Simulation summary

Formula, Symmetry, System, Functional, Remark, Result
reaction between HCl and Al(OH)2(NHAlF(OH)(H2O))(H2O) in water yielding Al(OH)2(NH2)(H2O) and AlFCl(OH)(H2O), -, "1 M in pure H2O, no dissociation, no explicit solvent waters", ωB97M-V/C-PCM//B3LYP-D4, checked against only a few measurements, Gibbs free energy change for the reaction at 25 °C -57.5 kJ/mol
gas-phase ligand exchange between Ti(CH3CH(CH3)O)4 and Si2H6 yielding Ti(CH3CH(CH3)O)3(SiH3) and SiH3OCH(CH3)2, -, -, PW6B95-D3(BJ)//ωB97X-D3(BJ), not checked against measurements, "enthalpy of activation at 298 K (singlet pathway, from separated reactants) 76.4 kJ/mol"
monoclinic ZrO2, "P21/c, no. 14", "Ni-on-Zr substitution, charge +2, spin 1, about C1 symmetry, nucleus: O with 1 Ni at 2.00 Å and 3 Zr at 2.19 to 2.66 Å, 2.93 Å from the atom with the most spin", PBEsol on HSE06 geometries, "a lower, rearranged state exists", ¹⁷O Fermi contact term -3.84 MHz; anisotropic ¹⁷O hyperfine coupling constant b (A∥ = a + 2b) -7.23 MHz; ¹⁷O CQ -5.17 MHz; site spin magnetisation (Voronoi-cell integration) 0.098 electrons
β-Si3N4(0001) surface with 6.0 F and 6.0 NH per nm², -, "Cl atom (bonded to Zr; one of 4 alike) of intact adsorbed ZrCl4, adsorption density 0.67 nm⁻²", r2SCAN on r2SCAN+rVV10 geometries, -, "Bader effective charge of chlorine in the ground state -0.58 e; Bader charge on Cl in the core-hole state, including the charge of the hole 0.10 e; gain in QTAIM electron population of the adsorbate due to the core hole (exaggerates the charge transfer) 0.06; range of initial-state Cl 2p3/2 core-level shifts among like atoms (max − min) 0.19 eV"
gaseous NiMe2(cod), -, "name: (1,5-cyclooctadiene)dimethylnickel", ωB97X-D3(BJ), -, shortest centre–ligand Ni–C bond distance 1.925 Å; largest Ni–C separation between centre and ligand 2.205 Å; bond angle ∠(C–Ni–C) 84 degrees; C-Ni-cod angle 138 degrees
Al on Si's site near the interface of SiO2 on the polar faces of 4H-SiC, -, "5.9 Å into the 4H-SiC from interface 1, the Si face, (0001), of 4H-SiC against SiO2, at a site bonded to 4 C", HISS, one site in one model; the same calculation in HSE06 missed its lab check, 0/-1 CTL referenced to the 4H-SiC VBM 0.77 eV
the gas-phase dissociative electron attachment e⁻ + Sn(Me-amd)2 → Sn(Me-amd) + Me-amd⁻, -, "Me-amd: N,N'-dimethylacetamidinato", r2SCAN-D4//ωB97X-D3(BJ), not checked against measurements, thermochemical reaction threshold ΔE(0 K) 1.35 eV
the reaction SiH3* → SiH2* + H* on Si-terminated HfSi(210) (axes b < c < a), -, -, optB88-vdW//rev-vdW-DF2, the same calculation in rev-vdW-DF2 missed its lab check, activation barrier relative to the adsorbed reactant 0.26 eV
interstitial O2 molecule in amorphous In-Ga-Zn oxide (In:Ga:Zn = 2:1:3), -, "at a site beside a void where it rests at charge 0 as a triplet O2 molecule, with O–Zn bonds of 2.28 Å and 2.19 Å", DFT-HSE06, "a learned potential made the glass; not checked against measurements, and a related check on crystals missed; one site in one model", transition level ε(1−/2−) measured down from the CBM 0.49 eV
wurtzite AlN, -, "Mo-on-Al substitution, net charge +2, electron spin 1/2, roughly Cs local symmetry", r2SCAN on HSE06 geometries, -, net unpaired spin on all aluminum atoms combined 0.07 electrons; net unpaired spin on all molybdenum atoms combined 0.75 electrons; net unpaired spin on all nitrogen atoms combined 0.18 electrons
HfO2, Pca21, "F on O's site next to Zr on Hf's site, charge 0, spin 1/2, on the O site with 3 Hf at a mean 2.10 Å, about C1 symmetry, nucleus: Hf with 7 O at 2.05 to 2.20 Å, 3.35 Å from the atom with the most spin", DFT-HSE06, hardly checked against measurements for such a metal; the electron may be partly the host's own; the isotropic part lacks core polarization, principal component of A(¹⁷⁷Hf) with the smallest absolute value -3.81 MHz; intermediate-magnitude principal value of the ¹⁷⁷Hf hyperfine tensor -5.85 MHz; principal component of A(¹⁷⁷Hf) with the largest absolute value -7.14 MHz
diamond (C), -, "defect pair of substitutional Mg and substitutional Si, charge -1, spin 1/2, about Cs symmetry, nucleus: C with 4 C at 1.55 to 1.58 Å, 2.56 Å from the atom with the most spin, mean of 2 alike", DFT-HSE06, -, ¹³C hyperfine tensor eigenvalue with the smallest absolute value 15.6 MHz; A(¹³C) principal value (second largest in magnitude) 15.6 MHz; ¹³C hyperfine principal value Azz (largest in magnitude) 20.1 MHz; core contribution to A_iso(¹³C) -1.03 MHz
bixbyite In2O3, Ia-3, "As on O's site, charge +3, As relaxed off the site, like an interstitial beside a vacancy, no free-carrier scattering, 1e20 defects/cm³", PBEsol (partly with r2SCAN force constants) + T-matrix and Boltzmann transport, the same calculation in r2SCAN missed its lab check on dopants that give free carriers; the defect's scattering is probably a little low, lattice contribution to the thermal conductivity at 200 K 9.42 W/mK; lattice contribution to the thermal conductivity at 400 K 5.71 W/mK; lattice contribution to the thermal conductivity at 600 K 4.34 W/mK
the aqueous equilibrium [Sc(C5H7O2)(H2O)5]²⁺ ⇌ [Sc(C5H7O2)(OH)(H2O)3]⁺ + H2O + H⁺, -, "ligand, in any protonation state: acetylacetonate", ωB97M-V/C-PCM//B3LYP-D4 with no outer waters and a literature proton hydration energy, the same calculation in ωB97M-V/SMD missed its lab check, acid dissociation constant (pKa) at 25 °C -1.9
amorphous SiO2 with a surface OH density of 4.1 nm⁻², -, "band of the C-H stretch of CH2 bonded to C and N (the 2nd highest in wavenumber of 3 such; one mode per cell) at the reacting site after the step O-H* + SiMe3(NC4H8) → O-SiMe2(NC4H8)* + CH4, 1.5 nm² supercell", r2SCAN+rVV10, "not checked against measurements; one small patch, and a learned potential made the glass; the product may have lower forms", infrared band strength per cell for out-of-plane polarisation 5.5 km/mol
reaction Cu(acac)2(g) + 3/2 O2(g) → Cu(s) + 2 CH3C(O)CHO(g) + 2 CH2CO(g) + H2O(g), -, acac: acetylacetonate, rev-vdW-DF2, "this method missed its lab check, putting depositions too far uphill", ΔEel for the reaction -1.42 eV; ΔG at 200 °C with each gas at 1 bar -3.95 eV; ΔG at 300 °C with each gas at 1 bar -4.41 eV; ΔG at 400 °C with each gas at 1 bar -4.87 eV
"aqueous conversion of [Ba(C3H2O4)(OH)(H2O)5]⁻ (dodecahedral, singlet, ligand bound by 2 carboxyl O) to [Ba(C3H2O4)(OH)(H2O)4]⁻ (square antiprismatic, singlet, ligand bound by 3 carboxyl O)", -, "balanced by liquid water; ligand, in any protonation state: malonate", ωB97M-V/SMD//B3LYP-D4 with 12 explicit outer waters and a learned potential's vibrations, not checked against measurements; unsure by about 10 kJ/mol; a species may have a lower form, ΔG° at 25 °C 31.0 kJ/mol
"rock salt-type AlN:Mg,Ge (8.33% Mg, 8.33% Ge, relative to all cations)", -, "σ = 0, single SQS configuration, Al40Mg4Ge4N48", r2SCAN+rVV10, -, V/N_cation 16.80 Å³
a single Bi adatom at an A step (with a square microfacet) of Ti(0001), -, -, transition-state theory on r2SCAN+rVV10 with PBEsol's prefactor, this method missed its lab check on barriers, "downhill hop rate across the step edge, per path, 25 °C 2.1e-05 s⁻¹; downhill hop rate across the step edge, per path, 100 °C 0.053 s⁻¹; downhill hop rate across the step edge, per path, 250 °C 390 s⁻¹; downhill hop rate across the step edge, per path, 400 °C 55000 s⁻¹"
amorphous 1:3:6 indium-gallium-zinc oxide, -, "Zn atom (bonded to 4 O; 2.82 Å from the defect) at an O vacancy (charge +2; the missing O was bonded to 4 Zn; nearest metals Zn at 2.4 Å, Zn at 2.8 Å, Zn at 3.0 Å, Zn at 3.1 Å and Ga at 3.6 Å)", DFT-r2SCAN, such values missed their lab check; a learned potential made the glass; includes a lasting rearrangement of the glass, ⁶⁷Zn NQCC (C_Q) 27.8 MHz; η (EFG) 0.62
diamond cubic Si, -, "defect pair of substitutional Zn and a Cr interstitial, charge +1, spin 3/2, about C3v symmetry, nucleus: Zn with 4 Si at 2.28 to 2.55 Å and 1 Cr at 2.45 Å, part of the defect, 2.45 Å from the atom with the most spin", PBEsol on HSE06 geometries, "may be spin-contaminated; rough, as it's sensitive to the k-mesh; the isotropic part lacks core polarization", a_iso(⁶⁷Zn) 5.21 MHz; axial hyperfine parameter b(⁶⁷Zn) (where A∥ = a + 2b) 1.17 MHz
amorphous-phase Zr2Al2O7, -, "reaction Zr-O + NH3 → Zr-NH2 + H-O of one molecule with one Zr-O bond, at a 2.17 Å Zr–O bond taken as representative, attacked Zr coordinated to 8 O, leaving O to 1 Al and 2 Zr at angles of 97° and 112° to the bond, FS", r2SCAN+rVV10, a learned potential made the glass; other bonds change too; the attacked bond doesn't fully break, interatomic distance from the attacked Zr center to the leaving-group O 2.30 Å; distance from the molecule-derived N to the attacked Zr site 2.24 Å; r(N_mol···H_transferred) 3.27 Å; distance between the leaving-group oxygen and the transferring hydrogen 0.99 Å
a-In-Ga-O (cation ratio In:Ga = 1:1), -, "O atom (bonded to 2 In and 2 Ga; 3.98 Å from the defect) at interstitial H (charge -1; as a hydroxyl; nearest metals Ga at 2.3 Å, In at 2.6 Å, In at 2.7 Å, Ga at 2.7 Å and Ga at 2.7 Å)", HSE06 on r2SCAN geometries, "such values missed their lab check; a learned potential made the glass; metals trap two of the electrons, and in HSE06 such forms are almost never as stable as charge +1; includes a lasting rearrangement of the glass", electric quadrupole coupling constant C_Q of the O-17 nucleus -1.91 MHz
"fluorinated α-Al2O3(1-102), with 8.2 terminal F and 8.2 bridging F per nm²", -, "surface F atom (bonded to 2 Al; 1.4 Å below the adsorbate-free surface's top heavy atom) beside reacted HfCl4 (split into Cl3Hf (on F) and Cl (on Al)), coverage 0.82 per nm²", r2SCAN ΔSCF on r2SCAN+rVV10 geometries, "its lab check passed, but had no case like this; the surface is metastable, as it has a lower form; other products may be lower", "F 1s core ionization energy (relative to the vacuum level of the surface with no adsorbate, calibrated using one experimental peak) 695.32 eV"
amorphous Ga-Zn oxide (Ga:Zn = 1:2), -, "O atom (bonded to 1 Ga and 2 Zn; to 1 Ga and 3 Zn without the defect; 3.58 Å from the defect) at an O vacancy holding one H (charge -1; as H on metal; the missing O was bonded to 3 Ga; nearest metals Ga at 1.5 Å, Ga at 1.9 Å, Ga at 2.0 Å, Zn at 2.5 Å and Zn at 3.4 Å)", DFT-r2SCAN, "not checked against measurements; a learned potential made the glass; it may ionize in a larger cell; metals trap two of the electrons, and in HSE06 such forms are almost never as stable as charge +1; without the cell's charged background, about 0.2 eV higher per unit of positive charge; with the core hole its sign may differ", O 1s BE shift (initial state only) vs. mean O BE of the defect-free film -0.56 eV; initial-state O 1s core-level shift (CLS) from the same atom's binding energy in the pristine structure -0.28 eV
SiH4 adsorbed on Si-terminated CoSi2(111) precovered with 0.7 iPr-dad per nm², -, "1.49 nm² cell, iPr-dad: 1,4-diisopropyl-1,4-diazabutadiene", optB88-vdW//rev-vdW-DF2, the same calculation in rev-vdW-DF2 missed its lab check on clean surfaces, adsorbate binding energy (negative = attractive) -0.34 eV
bare rutile SnO2(110), -, "O atom (in C5HF6O2; bonded to C, and to Sn of the surface; one of 2 alike) of reacted hexafluoroacetylacetone (enol) (split into C5HF6O2 (on Sn) and H (on O)), coverage 0.78 per nm²", r2SCAN ΔSCF on r2SCAN+rVV10 geometries, "its lab check passed, but had no case like this; other products may be lower", "O 1s core ionization energy (relative to the vacuum level of the surface with no adsorbate, calibrated using one experimental peak) 538.24 eV; O 1s core-level shift with respect to the substrate line 1.30 eV; initial-state O 1s chemical shift referenced to the substrate signal 0.59 eV; final-state component of the O 1s CLS (referenced to the substrate line) 0.71 eV"
gaseous Cu(CNMe), -, name: (methyl isocyanide)copper, G0W0@ωB97X-D3(BJ)//ωB97X-D3(BJ), not checked against measurements, "ionisation energy of occupied level 7, counted from the highest, degenerate levels grouped 17.4 eV; ionisation energy of occupied level 8, counted from the highest, degenerate levels grouped 19.5 eV; ionisation energy of occupied level 9, counted from the highest, degenerate levels grouped 25.9 eV; ionisation energy of occupied level 10, counted from the highest, degenerate levels grouped 31.0 eV"
a-In-Zn-O (cation ratio In:Zn = 1:2), -, "Zn atom (bonded to 4 O at 1.87 to 2.09 Å), melt-quench model no. 6, without defects", DFT-r2SCAN, such values missed their lab check; a learned potential made the glass, ⁶⁷Zn NQCC (C_Q) 26.6 MHz; η (EFG) 0.68
"WSe2 (2H polytype, P63/mmc) containing 6.7×10²⁰ Si atoms per cm³ on 2.08% of its Se lattice sites", -, "periodically doped bulk layered solid, neutral dopants, cell held at the pristine r2SCAN+rVV10 size and shape, no spin-orbit interaction", r2SCAN on r2SCAN+rVV10 geometries, not checked against measurements, "dopant-induced VB edge shift (host-core reference) -0.070 eV; valence-band-edge spectral weight after doping 87 %; projection of the VBM state onto Si 1.8 %; CBM shift upon doping, with host-core alignment 0.017 eV; Bloch character retained by the conduction band edge 96 %; Si character at the bottom of the conduction band 0.1 %"
neutral aqueous hydrolysis of SiH(GeH3)2–OH (a cluster mimicking SiGe) at the Si–O bond, -, "model with 3 extra explicit waters, reacting associatively in pure water", ωB97M-V/SMD//B3LYP-D4, "this method missed its lab check; in ωB97M-V/SMD it lies below a neighboring minimum, so is no barrier from that side", "first transition-state Gibbs energy referenced to infinitely separated reactants (silicon–oxygen bond formation and 2 hydrogen transfers, 25 °C) 83.4 kJ/mol; ΔG_TS2 (Si-O breaking + 2 H transfers, T = 25 °C, relative to the free reactants) 85.2 kJ/mol"
the reactant complex of the gas-phase abstraction Al(CH3)3 + O → Al(CH2)(CH3)2 + OH, -, triplet, PW6B95-D3(BJ)//ωB97X-D3(BJ), not checked against measurements, H − H(separated reactants) at 298 K -164.2 kJ/mol